Calculations on GaLa3Te2 (C2/m) (elements: Ga and Te) with HSE06 hybrid DFT yield a lowest Ga–Te antisite pair formation energy of 0.21 eV.